Simulation summary

| Compound | Space group | Case | Functional | Smallest-magnitude principal ⁹Be hyperfine value [MHz] | Intermediate-magnitude principal ⁹Be hyperfine value [MHz] | Largest-magnitude principal ⁹Be hyperfine value [MHz] |
|---|---|---|---|---|---|---|
| beta-Ga2O3 | C2/m | Be on Ga's site next to Ca on Ga's site, charge -1, spin 1/2, on the Ga site with 4 O at a mean 1.84 Å and the Ga site with 6 O at a mean 2.00 Å, about C1 symmetry, nucleus: Be with 4 O at 1.63 to 1.73 Å, part of the defect, 1.73 Å from the atom with the most spin | HSE | 0.95 | 4.75 | 5.44 |